TiSn2O6 (space group C222) by r²SCAN (remark: doubtful: it includes the strain energy of another functional's geometry) → energy relative to the composition-weighted average of TiO₂ and SnO₂ in their P6222 forms -12.74 meV/atom